Relaxed structures from a DFT study of these cases:
- the reaction La* + Cl* + iPrOH(g) → La(OiPr)* + HCl(g) at a top La atom (originally bonded to 8 Cl) on LaCl3(10-10)
- the reaction La(OiPr)* + 2 Cl* → La vacancy + LaCl2(OiPr)(g) at a top La atom (originally bonded to 8 Cl) on LaCl3(10-10)
- the reaction La* + 3 Cl* → La vacancy + LaCl3(g) at a top La atom (originally bonded to 8 Cl) on LaCl3(10-10)
- the reaction La* + 3 Cl* + iPrOH(g) → La vacancy + LaCl2(OiPr)(g) + HCl(g) at a top La atom (originally bonded to 8 Cl) on LaCl3(10-10)
- the etch reaction LaCl3(s) + iPrOH(g) → LaCl2(OiPr)(g) + HCl(g) of bulk LaCl3 (P63/m)
- a top La atom (originally bonded to 8 Cl) carrying 1 OiPr (the surface has 1 Cl fewer) on LaCl3(10-10)

They can include metastable forms and reference structures, such as a clean host or a free molecule. Learned potentials proposed many of the starting structures, and made any amorphous part.

A molecule (C3Cl2H7LaO), relaxed in r2SCAN+rVV10:
14
C3Cl2H7LaO
La -0.764 -2.175 1.74
Cl -1.672 -3.83 -0.073
Cl 1.184 -3.004 3.28
O -0.335 -0.324 0.899
C 0.09 0.802 0.147
C -1.051 1.284 -0.731
C 1.321 0.432 -0.662
H 0.355 1.594 0.861
H -1.923 1.538 -0.126
H -1.334 0.501 -1.438
H -0.757 2.17 -1.296
H 1.075 -0.358 -1.375
H 2.117 0.075 -0.007
H 1.693 1.294 -1.219
